Calculated properties

Crystal & System & Method & Remark & Electron affinity χ [eV] \\
\hline
SnSSe & sheet & PW91 & doubtful & 5.3 \\
SSeTi & atomically thin sheet, at the lattice parameters of HfSSe & DFT-LDA & doubtful & 5.7 \\
Bi2OSe2 & atomically thin sheet & DFT (PBE) & - & 4.3 \\
MoS2 & atomically thin sheet & HSE06 hybrid DFT & - & 4.0 \\